DFT results

crystal	space group	case	method	CBM depth below vacuum [eV]
ordered GeS0.25Se0.75	#26	two-dimensional structure, 1L	optB88-vdW	3.43
Ge2Bi2Se5	#164	two-dimensional structure, 2-layer	r²SCAN	4.75
rhombohedral LaGaO3 (11-20) surface	#167	t_film = 11.1 Å	PBEsol+D3	3.49
diamond cubic Si	Fd-3m	(111) surface, 15.7 Å film, hydrogen-capped	r²SCAN	3.76